First-principles data

Q: What does PBE+D3 give for Pb3SnGe2P6 [P31m, no. 157] (remark: doubtful: it includes the strain energy of another functional's geometry)?
A: The E_mix (ref. PbSnP2 and PbGeP2, both P3m1) is -3.820 meV/atom.